Simulation summary

When Cu3AsS4 (enargite, Pmn21) is measured, the formation enthalpy is -179 kJ/mol (298.15 K). At the DFT-r2SCAN level, Cu3AsS4 (P-43m) shows a formation energy from the elements of -0.27 eV per atom.

According to DFT-r2SCAN, AgCu2PS4 (I-42m) has a formation energy from the elements of -0.34 eV per atom.